Calculated properties

TiRh4Al3 (P4/mmm), neutral Al vacancy (site 3 of 3), 32-atom cell by DFT-r2SCAN -> mean outward shift of the defect site's first shell of neighbours 0.028 Å, largest shift of a host atom 0.065 Å
Ru2CoAgAl4 (R-3m), neutral antisite ruthenium on the silver sublattice, 32-site supercell by DFT-r2SCAN -> mean outward shift of the defect site's first shell of neighbours -0.043 Å, largest shift of a host atom 0.117 Å
BaPd2SnSb (P4/nmm), neutral antimony-site vacancy, 30-site supercell by DFT-r2SCAN -> mean outward shift of the defect site's first shell of neighbours 0.413 Å, largest shift of a host atom 0.472 Å
ordered HgS0.2Se0.2Te0.6 (Cm), neutral antisite sulfur on the tellurium sublattice (site 2 of 3), 30-site supercell by DFT-r2SCAN -> mean outward shift of the defect site's first shell of neighbours -0.206 Å, largest shift of a host atom 0.327 Å
Ga3N2As (P63mc), neutral Ga vacancy (next to 4 N), 48-atom cell by DFT-r2SCAN -> mean outward shift of the defect site's first shell of neighbours 0.149 Å, largest shift of a host atom 0.317 Å
CsCO3 (R-3c), neutral carbon-site vacancy, 40-site supercell by DFT-PBEsol -> mean outward shift of the defect site's first shell of neighbours -0.449 Å, largest shift of a host atom 0.449 Å
MnIr3 (Pm-3m), neutral Ir vacancy, 32-atom cell by DFT-PBEsol -> mean outward shift of the defect site's first shell of neighbours -0.021 Å, largest shift of a host atom 0.022 Å
Rb2Mn3S4 (Ibam), neutral manganese-site vacancy (site 2 of 2), 36-site supercell by DFT-r2SCAN (remark: not the ground state) -> mean outward shift of the defect site's first shell of neighbours 0.237 Å, largest shift of a host atom 0.371 Å
WNi3 (I4/mmm), neutral nickel-site vacancy (site 1 of 2), 36-site supercell by DFT-r2SCAN -> mean outward shift of the defect site's first shell of neighbours -0.037 Å, largest shift of a host atom 0.071 Å
BaSi (Pnma), neutral Si vacancy, 32-atom cell by DFT-r2SCAN -> mean outward shift of the defect site's first shell of neighbours 0.077 Å, largest shift of a host atom 0.162 Å
Ni2PO5 (Fddd), neutral nickel-site vacancy, 32-site supercell by DFT-PBEsol -> mean outward shift of the defect site's first shell of neighbours 0.114 Å, largest shift of a host atom 0.298 Å
MgZr3 (Pmmn), neutral antisite magnesium on the zirconium sublattice (site 2 of 2), 32-site supercell by DFT-r2SCAN -> mean outward shift of the defect site's first shell of neighbours 0.010 Å, largest shift of a host atom 0.091 Å